crystal	system	method	remark	thermochemical threshold Eth(0 K) [eV]
gas-phase dissociative ionization e⁻ + IrMeCl3 → IrCl3 + CH3⁺ + 2 e⁻	-	B2GP-PLYP-D3(BJ)//ωB97X-D3(BJ)	not checked against measurements	12.12
gas-phase dissociative electron attachment e⁻ + nOctSH → CH3CH2CH2CH2CH2CH2CH2CH2S + H⁻	parent molecule: 1-octanethiol	B2GP-PLYP-D3(BJ)//ωB97X-D3(BJ)	not checked against measurements	3.05
dissociative attachment process e + MoBr(CO)3 → Br + Mo(CO)3⁻ in the gas phase	-	PBE0-D3(BJ)//ωB97X-D3(BJ)	not checked against measurements	1.77
gas-phase electron-impact dissociative ionization CHFI2 + e⁻ → F⁺ + CHI2 + 2e⁻	-	B2GP-PLYP-D3(BJ)//ωB97X-D3(BJ)	this method's mean absolute error is over its lab check's limit	21.72
gas-phase ion-pair formation e⁻ + YCl3(SMe2) → YCl2(SMe2)⁺ + Cl⁻ + e⁻	-	r2SCAN-D4//ωB97X-D3(BJ)	not checked against measurements	7.51
gas-phase DEA reaction e⁻ + SnCl → Sn⁻ + Cl	-	B2GP-PLYP-D3(BJ)//ωB97X-D3(BJ)	not checked against measurements	2.73
the gas-phase dissociative ionization e⁻ + RhO(OH) → RhO + OH⁺ + 2 e⁻	-	PBE0-D3(BJ)//ωB97X-D3(BJ)	not checked against measurements	15.99
gas-phase dissociative ionization e⁻ + Ni(PMe3) → Ni + PMe3⁺ + 2 e⁻	-	PBE0-D3(BJ)//ωB97X-D3(BJ)	not checked against measurements; the double hybrid and the other functionals disagree; a ground state's spin is unsure	8.64